self-consistent phonons (a learned potential corrected by r2SCAN+rVV10, on DFT's structure as the potential relaxed it when warm) run on AlSe (space group R3m) finished: onset temperature of phonon stability (SCPH, ML potential corrected to r²SCAN) = 0.0 K, anharmonicity measure σ^A at 600 K without zero-point motion (SCPH, r2SCAN-corrected potential) = 0.26, static-limit frequency of the lowest-lying mode that doubles the unit cell, from SCPH at 600 K with a machine-learned potential corrected to the r2SCAN level = 16 cm-1, static ω(Γ) of the lowest optical branch at T = 600 K (SCPH, ML potential corrected to r2SCAN) = 62 cm-1, lowest optical ω_static(Γ), if polar (SCPH, 600 K, r2SCAN-corrected MLP) = 62 cm-1, static frequency of the softest supercell mode at 600 K from SCPH with an r2SCAN-corrected MLIP = 16 cm-1
self-consistent phonons (a learned potential corrected by r2SCAN, on DFT's structure as the potential relaxed it when warm) run on Ag2CuAsO4 (space group P1) finished: onset temperature of phonon stability (SCPH, ML potential corrected to r²SCAN) = 0.0 K, anharmonicity measure σ^A at 300 K without zero-point motion (SCPH, r2SCAN-corrected potential) = 0.27, static-limit frequency of the lowest-lying mode that doubles the unit cell, from SCPH at 300 K with a machine-learned potential corrected to the r2SCAN level = 24 cm-1, static ω(Γ) of the lowest optical branch at T = 300 K (SCPH, ML potential corrected to r2SCAN) = 58 cm-1, lowest optical ω_static(Γ), if polar (SCPH, 300 K, r2SCAN-corrected MLP) = 58 cm-1, static frequency of the softest supercell mode at 300 K from SCPH with an r2SCAN-corrected MLIP = 24 cm-1
self-consistent phonons (a learned potential corrected by r2SCAN+rVV10, on DFT's structure as the potential relaxed it when warm) run on SiSeS (space group C2/m), temperature: 300 finished: onset temperature of phonon stability (SCPH, ML potential corrected to r²SCAN) = 0.0 K, anharmonicity measure σ^A at 300 K without zero-point motion (SCPH, r2SCAN-corrected potential) = 0.21
self-consistent phonons (a learned potential corrected by r2SCAN, on DFT's structure as the potential relaxed it when warm) run on ZnAl₂GeN₄ (space group I4̄2m) finished: onset temperature of phonon stability (SCPH, ML potential corrected to r²SCAN) = 0.0 K, anharmonicity measure σ^A at 600 K without zero-point motion (SCPH, r2SCAN-corrected potential) = 0.20, static-limit frequency of the lowest-lying mode that doubles the unit cell, from SCPH at 600 K with a machine-learned potential corrected to the r2SCAN level = 140 cm-1, static ω(Γ) of the lowest optical branch at T = 600 K (SCPH, ML potential corrected to r2SCAN) = 188 cm-1, lowest optical ω_static(Γ), if polar (SCPH, 600 K, r2SCAN-corrected MLP) = 188 cm-1, static frequency of the softest supercell mode at 600 K from SCPH with an r2SCAN-corrected MLIP = 98 cm-1